Computed values

According to DFT (PBEsol), the band of the bend of OH bonded to two Al (the lower in wavenumber of 2 such; 2 modes per cell) at the reacting site before the step O-H* + SiH2Cl2 → O-SiH2Cl* + HCl on hydroxylated α-Al2O3(0001) (15.3 bridging OH/nm²) (supercell cross-section 1.4 nm²) (remark: not checked against measurements; less sure, as it couples to atoms that were held; rough, from few k-points) has an I_IR per cell (in-plane, x + y) of 690 km/mol.